crystal; system; functional; remark; result
single Ti_ad on bare, dimerized Si(100) (buckled, p(2×2)); unreacted with the surface; rev-vdW-DF2; the same calculation in r2SCAN+rVV10 missed its lab check; E_bind vs. free atom (> 0 if bound) 5.41 eV
the gas-phase reaction SbEtCl2 → SbCl2 + Et; -; a collision-limit estimate on CCSD(T)//PBE0-D3(BJ); not checked against measurements; "upper bound on log10(k∞/s⁻¹) at 200 °C -6.7; upper bound on log10(k∞/s⁻¹) at 300 °C -2.1; upper bound on log10(k∞/s⁻¹) at 400 °C 1.1"